Calculated properties

Within r²SCAN on HSE06 geometries, Ge substituting for N (Ge_{N}) in wurtzite GaN in No. 186 (charge 0, spin 1/2, about C1 symmetry, nucleus: Ga with 3 N at 1.95 Å and 1 Ge at 2.24 Å, 2.24 Å from the atom with the most spin) is found to have a nuclear quadrupole coupling constant (NQCC) of gallium-69 of -11.9 MHz and a Voronoi spin population of the atom of 0.000 electrons.

N on O's site next to Zn on Ga's site in InGaZnO4 in P2/m (Ga and Zn ordered in rows, charge +1, spin 1/2, on the O site with 2 Ga and 2 Zn at a mean 1.99 Å, about Cs symmetry, nucleus: Ga with 3 O at 1.84 Å and 1 N at 1.88 Å, 1.88 Å from the atom with the most spin) was studied in r²SCAN on HSE06 geometries (remark: this charge is never the stable one), where its nuclear quadrupole coupling constant (NQCC) of gallium-69 equals 15.4 MHz and its Voronoi spin population of the atom equals 0.000 electrons.

Mg substituting for Ga (Mg_{Ga}) in beta-Ga2O3 (charge +1, spin 1, on the Ga site with 6 O at a mean 2.00 Å, about C1 symmetry, nucleus: Ga with 4 O at 1.81 to 1.90 Å, 4.58 Å from the atom with the most spin) was studied in r²SCAN on HSE06 geometries, where its nuclear quadrupole coupling constant (NQCC) of gallium-69 equals 28.6 MHz and its Voronoi spin population of the atom equals -0.005 electrons.